Simulation summary

Formula, Space group, System, Functional, Result
Sr4PtPd, "C2/m, no. 12", at the lattice parameters of Ba4PtPd, r2SCAN, calculated Eg 0.00 eV
RbCdYCl6, P312, -, HSE06, V/N 33.6 A^3/atom
SnGe2Si, Pmm2, -, SevenNet-l3i5 (machine-learned potential), largest normal-mode wavenumber at the simulation cell's Brillouin-zone center 338.7 cm⁻¹
V5Al, "Cmmm, no. 65", at the lattice parameters of Nb5Al, PBEsol, lowest zone-centre optic mode frequency (negative when imaginary) -39.05 cm⁻¹